Simulation summary

When stannite CZGS is calculated with strained cells' stresses (r2SCAN), the longitudinal modulus, as AMSET was given it is 133 GPa.
We ran r2SCAN+rVV10 on the (110) facet of MgAl<sub>2</sub>SiN<sub>4</sub> in Pmn2<sub>1</sub>, orthorhombic and found that its surface energy is 2.33 J/m².
We ran HSEsol on chalcopyrite-ordered GaSb<sub>0.5</sub>As<sub>0.5</sub> and found that its theoretical least direct gap is 1.08 eV, its theoretical band gap with spin-orbit coupling is 0.91 eV, its density is 5.58 g/cm³ and its energy above competing phases is 17 meV/atom. When GaSb0.5As0.5 (alloy, F-43m) is measured, the band gap is 0.81 eV.
We ran DFT-r2SCAN on tribarium silicate (Ba<sub>3</sub>SiO<sub>5</sub>) in I4/mcm, tetragonal and found that its lattice thermal conductivity along a at 300 K by the Boltzmann equation in r2SCAN is 1.47 W/(m K), its lattice thermal conductivity along b at 300 K by the Boltzmann equation in r2SCAN is 1.47 W/(m K), its lattice thermal conductivity along c at 300 K by the Boltzmann equation in r2SCAN is 1.32 W/(m K), its free path beyond which half of the heat is carried at 300 K by the Boltzmann equation in r2SCAN is 2.1 nm, its mean lattice thermal conductivity with one isotope of each element at 300 K by the Boltzmann equation in r2SCAN is 1.42 W/(m K) and its share of the heat-carrying phonons' scattering that is by four-phonon collisions at 300 K by the Boltzmann equation in r2SCAN is 24.4 %.
When Sr<sub>3</sub>Pd<sub>2</sub>Au<sub>3</sub> in Cmcm, orthorhombic is calculated with DFT-r2SCAN, the net magnetic moment is 0.00 μB per atom.
We ran PBEsol with the coupling to phonons on NbGa3 in I4/mmm and found that its Sommerfeld coefficient γ is 1.93 mJ/(mol K²).
When NaPbF<sub>3</sub> in R3c, rhombohedral is calculated with DFT-r2SCAN, the bulk modulus is 34 GPa.
We ran r2SCAN+rVV10 on ordered Hg<sub>0.25</sub>Cd<sub>0.75</sub>Te in I-42m, tetragonal and found that its lattice thermal conductivity along a at 300 K by the Boltzmann equation in r2SCAN is 1.24 W/(m K), its lattice thermal conductivity along b at 300 K by the Boltzmann equation in r2SCAN is 1.24 W/(m K), its lattice thermal conductivity along c at 300 K by the Boltzmann equation in r2SCAN is 1.23 W/(m K), its free path beyond which half of the heat is carried at 300 K by the Boltzmann equation in r2SCAN is 34.7 nm, its mean lattice thermal conductivity with one isotope of each element at 300 K by the Boltzmann equation in r2SCAN is 1.24 W/(m K) and its share of the heat-carrying phonons' scattering that is by four-phonon collisions at 300 K by the Boltzmann equation in r2SCAN is 34.0 %.